DFT results

Cs2AgRhCl6 (space group #225) | DFT (r2SCAN) | net magnetic moment μ: 0.0 μB per atom
Ag2GeTe3 (space group Cc) | hybrid DFT (HSE06) | net magnetic moment μ: 0.0 μB per atom
elpasolite (K2NaAlF6) | r2SCAN+rVV10 | net magnetic moment μ: 0.0 μB per atom
CsGaF3 (space group #225) | DFT (r2SCAN) | net magnetic moment μ: 0.0 μB per atom
OsI2F4 (space group #12) | DFT (r2SCAN) | net magnetic moment μ: 0.3 μB per atom
ordered Hg2Br0.75Cl0.25 (space group #8) | r2SCAN+D3 | net magnetic moment μ: 0.0 μB per atom
Cu3Co3O8 (space group #25) | DFT (r2SCAN) | net magnetic moment μ: 0.1 μB per atom
NaLa2MnS5 (space group #140) | DFT (r2SCAN) | net magnetic moment μ: 0.4 μB per atom